| formula | space group | theory | calculated Eg [eV] | expt. |
|---|---|---|---|---|
| monoclinic ScSb3S6 | P21/m, No. 11 | r2SCAN+rVV10 | 1.55 | - |
| monoclinic FeHfZrS5 | P21/c, No. 14 | HSE06+D3 | 0.90 | - |
| triclinic RhVOF4 | P-1, No. 2 | r2SCAN+U | 0.96 | - |
| triclinic AcS2 | P-1, No. 2 | DFT-HSE06 | 1.43 | - |
| orthorhombic Nb5Si2 | Cmmm, No. 65 | DFT-r2SCAN | 0.00 | - |
| Li5Cd4Al2VS12 | C2 | DFT-HSE06 | 1.84 | - |
| triclinic MnRuO3(SO4) | P-1, No. 2 | HSE06+D3 | 0.80 | - |
| triclinic AgOF | P-1, No. 2 | DFT-HSE06 | 1.78 | - |
| rhombohedral MgV2S3 | R-3c, No. 167 | DFT-HSE06 | 3.18 | - |
| cubic Co3Ni20B6 | Fm-3m, No. 225 | DFT-r2SCAN | 0.00 | - |
| trigonal Rh2WO6 | P321, No. 150 | r2SCANh | 2.24 | - |
| rhombohedral CsBiTe2 | R-3m, No. 166 | DFT-HSE06 | 1.59 | - |
| CuFeO2 | I41cd | r2SCAN+U | 1.35 | CuFeO2 (delafossite, R-3m): band gap = 1.5 eV |
| orthorhombic HgTeO2F2 | Cmcm, No. 63 | DFT-HSE06 | 4.72 | - |
| CuP2O6 | C2/c | DFT-HSE06 | 4.61 | - |
| orthorhombic AgZnBSe3 | C2221, No. 20 | r2SCAN+rVV10 | 1.58 | - |